Calculated properties

Sb$_{2}$Se$_{3}$ (space group R$\bar{3}$c) | HSE06 hybrid DFT | calculated E$_{g}$^dir 1.250 eV [measured: Sb2Se3 (phase not stated): smallest direct gap 1.17 eV (polycrystal, stoichiometric)]